{"formula": "In2ZrSe3", "sg": "P21/m", "xc": "r2SCAN+rVV10", "density [g/cm³]": 5.69, "energy above competing phases [meV/atom]": 39, "cohesive energy [eV/atom]": 4.19}
{"formula": "CaRh2O4", "sg": "Fd-3m", "xc": "HSE", "theoretical least direct gap [eV]": 3.32}